DFT results

r2SCAN+rVV10 predicts that K3SmAs2S8(11-1) surface (space group C2/c) (K termination above half a layer of K and 3 S, from the bulk band edges) (remark: 4f levels left out) has a VBM depth below vacuum of 4.47 eV.

PBE0 predicts that a carbon-on-aluminum substitution paired with the hydrogen interstitial (C_Al–H_i) in α-Al2O3 (space group R-3c) (remark: the host may rearrange around C_Al–H_i(-3); the host may rearrange around C_Al(-2)) has an association energy (> 0 is attractive) for (C_Al-H_i) (q = -3) formed from C_Al (q = -2) + H_i (q = -1) of 3.42 eV.

r2SCAN gives tetragonal HfO2(001) surface (O termination above Hf) a height of occupied surface states above the valence-band maximum (VBM) of 0.68 eV and a tensile surface stress τ averaged over in-plane directions of 0.3 N/m.

r2SCAN predicts that Cu and Sn on each other's sites in SrCu2Sn2 (space group C2/m) (charge: 0) has a swap energy ΔE_swap for two nearby atoms of 1.21 eV.

r2SCAN with HSE06 band edges predicts that a chlorine-on-sulfur substitution (Cl_S) in BaAl4S7 (space group Pmn2_1) (site at 0 0.86 0.52, multiplicity 2, Wyckoff letter a) (remark: further charges may be stable) has a transition level (+1/−1) above E_v of 3.57 eV and a transition level (+1/−1) below E_c of 0.59 eV.

HSE06 gives a zirconium-on-indium substitution paired with a vacancy on the oxygen sublattice (Zr_In–V_O) in bixbyite In2O3 (space group Ia-3) an association energy (> 0 is attractive) for Fermi level at the host's own trapped hole's level of -1.00 eV, an association energy (> 0 is attractive) for Fermi energy at mid-gap of -1.00 eV, an association energy (> 0 is attractive) for Fermi energy at the conduction band edge of -0.57 eV and an association energy (> 0 is attractive) for neutral defects of -0.57 eV.

r2SCAN predicts that a randomly substituted solid solution of Rh0.25Pb0.75O2 (space group P4_2/mnm) has a ΔE_mix of 47.4 meV per atom, an interaction parameter Ω of 0.758 eV per shared site, a spin magnetisation per atom of 0.09 μB/atom, a ρ_calc of 8.95 g/cm³ and a relative volume of mixing ΔV_mix/V_Vegard of 0.5 %.

r2SCAN with HSE06 band edges predicts that Sb on Nb's site in ferroelectric LiNbO3 (space group R3c) (remark: further charges may be stable; Its formation energy is below zero at every Fermi level, so either the crystal takes up this defect in bulk, or a competing phase that would limit it isn't listed) has a N_unpaired (q = +4) of 0.00, a N_unpaired (q = +1) of 1 and a N_unpaired (q = 0) of 0.00.

HSE06 gives Pd2US4(101) surface (space group I4_1/a) (S termination above S and US, from the bulk band edges) a VBM depth below vacuum of 6.68 eV.

HSE06 gives the (001) surface of CsCN3O6 (space group P21/c) (ending in O (out of NO) over N (out of NO), O, NO, O, CsC, O, N, 2 O, N, O, CsC, O, NO, O, NO, NO and O, from the bulk band edges) an electron affinity χ of 4.03 eV.

r2SCAN with HSE06 band edges gives a tin-on-arsenic substitution (Sn_As) in FeAs4 (space group C222_1) (8c position, (x, y, z) = (0.18, 0.19, 0.62), growth chemical potentials minimizing the defect's E_form) a defect formation energy at mid-gap of 1.01 eV.

HSE06 gives Ca2PO3N(010) surface (space group Pnma) (O termination above Ca2PON, from the bulk band edges) an electron affinity χ of 0.56 eV.

r2SCAN gives the (110) surface of stannite CuZn2GaSe4 (space group I-42m) (ending in Zn2Se2 over CuGaSe2 and, on the other side, ending in CuGaSe2 over Zn2Se2) a mean E_surf of 0.43 J/m^2 and a half the trace of the mean surface stress tensor (tensile positive) of 0.4 N/m.

r2SCAN+rVV10 predicts that a randomly substituted solid solution of Mg0.636Hg0.364S (space group F-43m) has a cell volume per atom of 23.5 Å³/atom.

HSE06 predicts that La on Hf's site next to Ta on Hf's site in HfZrO4 (space group Pc) (an ordered alloy) (remark: some electrons of La_Hf–Ta_Hf(-3) may be the host's own) has a total magnetic moment in charge state -3 of 1 Bohr magnetons.

r2SCAN+rVV10 predicts that a random alloy of In3Te3Se (space group R-3m) has an E_f of -0.46 eV atom⁻¹.

r2SCAN with HSE06 band edges predicts that Zr on Ta's site in Ta3N5 (space group Cmcm) (site 4c at 0 0.2 0.25) has a transition level (+3/−1) above E_v of 0.67 eV and a transition level (+3/−1) below E_c of 1.57 eV.

r2SCAN+rVV10 predicts that Ca2LaN2 (space group R-3m) has a nearest-neighbour Ca–N distance of 2.45 angstrom and a nearest-neighbour La–N distance of 2.62 angstrom.

r2SCAN gives a random alloy of Zr0.75Sn0.25O2 (space group P21/c) a cell volume per atom of 11.8 Å³/atom.

r2SCAN gives L12 Zr3Al(111) surface (Zr3Al termination above Zr3Al) an E_vac − E_F of 4.11 eV.

r2SCAN gives the (10-11) surface of Sr3GaRhO6 (space group R-3c) (ending in half a plane of Rh over O, from the bulk band edges) an electron affinity χ of 1.61 eV.

r2SCAN with HSE06 band edges gives a lithium-on-strontium substitution (Li_Sr) in Sr6Sc2Al4O15 (space group C2) (4c position, (x, y, z) = (0.17, 0.53, 0.5), growth chemical potentials minimizing the defect's E_form) a defect formation energy at mid-gap of 0.54 eV.

r2SCAN+rVV10 gives Bi5S7 (space group C2/m) a nearest-neighbour Bi–S distance of 2.72 angstrom.

r2SCAN with HSE06 band edges gives a vacancy on the zinc sublattice (V_Zn) in La2Zn2O5 (space group Pnma) (4c position, (x, y, z) = (0.04, 0.25, 0.95), growth chemical potentials minimizing the defect's E_form) a defect formation energy at mid-gap of -0.56 eV.

r2SCAN+U predicts that SrV2O(PO4)2(100) surface (space group Pnma) (Sr termination above O, half a layer of O and P) has an offset of the empty surface band minimum below the bulk CBM of 0.56 eV and a tensile surface stress τ averaged over in-plane directions of 1.3 N/m.

r2SCAN with HSE06 band edges gives interstitial nitrogen (N_i) in MgCN2 (space group P6_3/mmc) a zero-phonon line for electron capture in charge state 0 of 2.51 eV, a lattice reorganization energy λ (e⁻ capture, initial q = 0) of 1.36 eV, an average phonon energy ⟨ħω⟩ for electron trapping at a defect of charge 0 of 108 meV, a HR factor S, lower limit (e⁻ capture, charge state 0) of 12.5, a classical energy barrier to non-radiative electron capture by the defect in charge state 0 of 0.24 eV and an emission peak energy for radiative electron capture in charge state 0 of 1.15 eV.

r2SCAN predicts that the (112) surface of TmCo2B2C (space group I4/mmm) (ending in B over TmCo2C) (remark: 4f moments left out) has a local magnetic moment of the topmost Co atoms of 1.40 Bohr magnetons.

r2SCAN predicts that the (110) surface of Ca2Ti3O8 (space group C2/m) (ending in O over O and CaTi, from the bulk band edges) has a VBM depth below vacuum of 6.43 eV.

r2SCAN with HSE06 band edges predicts that Eu on Zn's site in Mg2ZnS3 (space group Cc) has a donor level (+1/0) above E_v of 1.28 eV and a donor level (+1/0) below E_c of 2.82 eV.

r2SCAN+rVV10 gives the (010) surface of SrLaAgTe3 (space group Cmcm) (ending in Sr over 2 Te) a γ_surf of 0.50 J/m^2.

DD-RSH-CAM predicts that a sodium-on-aluminum substitution (Na_Al) in wurtzite AlN has a zero-phonon line for electron capture in charge state -1 of 3.87 eV, a lattice reorganization energy λ (e⁻ capture, initial q = -1) of 0.88 eV, an average phonon energy ⟨ħω⟩ for electron trapping at a defect of charge -1 of 79 meV, a HR factor S, lower limit (e⁻ capture, charge state -1) of 11.2, a classical energy barrier to non-radiative electron capture by the defect in charge state -1 of 2.54 eV and an emission peak energy for radiative electron capture in charge state -1 of 2.99 eV.

r2SCAN with HSE06 band edges gives a boron-on-aluminum antisite defect (B_Al) in CaAlO(BO3) (space group Ccc2) a full width at half maximum of the emission band at room temperature for electron capture at charge +1 of 0.88 eV.